Within HSE06 on r²SCAN geometries, an O atom (bonded to 2 In and 2 Zn; 3.89 Å from the defect) at an O vacancy holding two H (charge +2; as one H on metal and a hydroxyl; the missing O was bonded to 2 Ga and 1 Zn; nearest metals Ga at 1.8 Å, Zn at 1.9 Å, Ga at 2.4 Å, In at 2.8 Å and Zn at 3.6 Å) in amorphous InGaZnO4 (cooled at 270 K/ps) (remark: such values missed their lab check; a learned potential made the glass; includes a lasting rearrangement of the glass) is found to have a ¹⁷O quadrupolar coupling constant C_Q of -3.18 MHz.
Within LAK on r²SCAN geometries, an O atom (bonded to 2 In and 2 Zn; 2.81 Å from the defect) at interstitial H (charge +1; as a hydroxyl; nearest metals In at 2.5 Å, In at 2.6 Å, Zn at 2.7 Å, In at 2.8 Å and Zn at 2.8 Å) in a-InGaZnO (In:Ga:Zn = 1:1:2) (remark: such values missed their lab check; a learned potential made the glass) is found to have a ¹⁷O quadrupolar coupling constant C_Q of -2.81 MHz.
Within LAK on r²SCAN geometries, an O atom (of a hydroxyl; neighbours Ga at 1.87 Å (which has 4 O), Ga at 2.06 Å (5 O); H at 0.972 Å; 0.97 Å from the defect) at interstitial H (charge +1; as a hydroxyl; nearest metals Ga at 2.4 Å, Ga at 2.4 Å, Ga at 2.9 Å, Ga at 3.1 Å and Ga at 3.7 Å) in amorphous gallium-zinc oxide (1:1 Ga:Zn) (remark: such values missed their lab check; a learned potential made the glass) is found to have a ¹⁷O quadrupolar coupling constant C_Q of 7.04 MHz and a η_Q of 0.79.
An O atom (bonded to 2 In and 2 Zn; 3.30 Å from the defect) at an O vacancy holding one H (charge -1; as H on metal; the missing O was bonded to 2 In and 2 Zn; nearest metals In at 2.2 Å, In at 2.2 Å, Zn at 2.5 Å, Zn at 2.9 Å and Zn at 3.0 Å) in a-InGaZnO (In:Ga:Zn = 2:1:2) was studied in LAK on r²SCAN geometries (remark: such values missed their lab check; a learned potential made the glass; it may ionize in a larger cell; metals trap two of the electrons, and in HSE06 such forms are almost never as stable as charge +1; includes a lasting rearrangement of the glass), where its ¹⁷O quadrupolar coupling constant C_Q equals 2.14 MHz.
An O atom (bonded to 1 In and 3 Zn; 3.32 Å from the defect) at an O vacancy (charge 0; the missing O was bonded to 1 In, 1 Ga and 1 Zn; nearest metals Ga at 1.5 Å, Zn at 1.7 Å, In at 2.4 Å, Zn at 3.2 Å and In at 3.7 Å) in amorphous In-Ga-Zn oxide (In:Ga:Zn = 5:1:6) was studied in HSE06 on r²SCAN geometries (remark: such values missed their lab check; a learned potential made the glass), where its ¹⁷O quadrupolar coupling constant C_Q equals 1.38 MHz.
An O atom (bonded to 3 In at 2.07 to 2.16 Å) in a-InGaZnO (In:Ga:Zn = 4:2:3) (pristine, quenched model 6) was studied in r²SCAN with semicore states (remark: such values missed their lab check; a learned potential made the glass), where its ¹⁷O quadrupolar coupling constant C_Q equals 4.99 MHz.
An O atom (bonded to 3 In and 1 Zn; 3.81 Å from the defect) at interstitial H (charge +1; as a hydroxyl; nearest metals In at 2.4 Å, In at 2.5 Å, In at 2.6 Å, In at 2.8 Å and In at 3.3 Å) in amorphous indium-zinc oxide (5:1 In:Zn) was studied in HSE06 on r²SCAN geometries (remark: such values missed their lab check; a learned potential made the glass), where its ¹⁷O quadrupolar coupling constant C_Q equals -1.22 MHz.
Within r²SCAN, an O atom (bonded to 2 Ga and 1 Zn; 3.17 Å from the defect) at interstitial H (charge -1; as H on metal; nearest metals In at 1.8 Å, Zn at 2.2 Å, Zn at 2.9 Å, Zn at 2.9 Å and Ga at 3.1 Å) in a-InGaZnO (In:Ga:Zn = 1:3:2) (remark: such values missed their lab check; a learned potential made the glass; usually not the lowest form at this charge; includes a lasting rearrangement of the glass) is found to have a ¹⁷O quadrupolar coupling constant C_Q of 4.50 MHz and a η_Q of 0.27.
An O atom (bonded to 2 In and 2 Zn; 3.30 Å from the defect) at an O vacancy holding two H (charge +2; as one H on metal and a hydroxyl; the missing O was bonded to 3 In and 1 Zn; nearest metals Zn at 1.9 Å, In at 2.2 Å, In at 2.2 Å, In at 2.7 Å and Zn at 3.3 Å) in amorphous indium-zinc oxide (1:1 In:Zn) was studied in LAK on r²SCAN geometries (remark: such values missed their lab check; a learned potential made the glass; the structure isn't a minimum in HSE06), where its ¹⁷O quadrupolar coupling constant C_Q equals -1.62 MHz.
An O atom (bonded to 1 In and 2 Zn; 3.61 Å from the defect) at interstitial H (charge -1; as H on metal; nearest metals Zn at 1.6 Å, In at 2.0 Å, Zn at 2.3 Å, Zn at 2.8 Å and In at 3.3 Å) in amorphous indium-zinc oxide (1:2 In:Zn) was studied in LAK on r²SCAN geometries (remark: such values missed their lab check; a learned potential made the glass; usually not the lowest form at this charge), where its ¹⁷O quadrupolar coupling constant C_Q equals 4.76 MHz.
Within LAK on r²SCAN geometries, an O atom (bonded to 2 Ga and 1 Zn; 2.94 Å from the defect) at an O vacancy holding two H (charge 0; as two H on metals; the missing O was bonded to 2 Ga and 1 Zn; nearest metals Ga at 1.7 Å, Zn at 1.9 Å, Ga at 2.9 Å, Zn at 3.4 Å and Zn at 3.6 Å) in amorphous gallium-zinc oxide (1:5 Ga:Zn) (remark: such values missed their lab check; a learned potential made the glass; includes a lasting rearrangement of the glass) is found to have a ¹⁷O quadrupolar coupling constant C_Q of 4.55 MHz.
An O atom (bonded to 3 In and 1 Zn; 3.05 Å from the defect) at an O vacancy holding one H (charge -1; as H on metal; the missing O was bonded to 3 In; nearest metals Ga at 1.6 Å, In at 2.1 Å, In at 2.1 Å, In at 2.2 Å and In at 3.9 Å) in amorphous In-Ga-Zn oxide (In:Ga:Zn = 10:1:1) was studied in r²SCAN (remark: such values missed their lab check; a learned potential made the glass; it may ionize in a larger cell; metals trap two of the electrons, and in HSE06 such forms are almost never as stable as charge +1), where its ¹⁷O quadrupolar coupling constant C_Q equals 2.21 MHz and its η_Q equals 0.37.
An O atom (bonded to 1 In, 1 Ga and 1 Zn at 1.83 to 2.13 Å) in a-InGaZnO (In:Ga:Zn = 2:2:1) (pristine, quenched model 5) was studied in HSE06 on r²SCAN geometries (remark: such values missed their lab check; a learned potential made the glass), where its ¹⁷O quadrupolar coupling constant C_Q equals 4.07 MHz.
Within HSE06 on r²SCAN geometries, an O atom (bonded to 3 In and 1 Ga at 1.85 to 2.42 Å) in amorphous indium-gallium oxide (1:1 In:Ga) (pristine, quenched model 3) (remark: such values missed their lab check; a learned potential made the glass) is found to have a ¹⁷O quadrupolar coupling constant C_Q of 2.95 MHz.
An O atom (bonded to 2 In and 1 Zn; 3.03 Å from the defect) at an O vacancy holding two H (charge +2; as one H on metal and a hydroxyl; the missing O was bonded to 1 In and 2 Zn; nearest metals Zn at 1.9 Å, In at 2.2 Å, Zn at 2.4 Å, In at 3.1 Å and Zn at 3.6 Å) in a-InGaZnO (In:Ga:Zn = 2:1:3) was studied in HSE06 on r²SCAN geometries (remark: such values missed their lab check; a learned potential made the glass), where its ¹⁷O quadrupolar coupling constant C_Q equals 6.11 MHz.
Within HSE06 on r²SCAN geometries, an O atom (bonded to 1 In, 1 Ga and 1 Zn; 3.51 Å from the defect) at an O vacancy (charge 0; the missing O was bonded to 4 In; nearest metals In at 1.8 Å, In at 2.2 Å, In at 2.3 Å, In at 2.5 Å and In at 3.7 Å) in amorphous In-Ga-Zn oxide (In:Ga:Zn = 5:1:3) (remark: such values missed their lab check; a learned potential made the glass) is found to have a ¹⁷O quadrupolar coupling constant C_Q of 5.50 MHz.